Simulation summary

With PBEsol+U, we obtain for α-VSr2O4 a frequency ω of the strongest infrared-active mode of 127 cm^-1, a highest infrared intensity among the vibrational modes of 2549 km/mol, an infrared intensity sum of 9125 km/mol and a wavenumber of the highest-lying longitudinal polar phonon of 701 cm^-1.
Calculations on SrLiAs [Pnma] with HSE06+SOC yield an intrinsic carrier conc. (T = 900 K) of 2e+15 cm⁻³.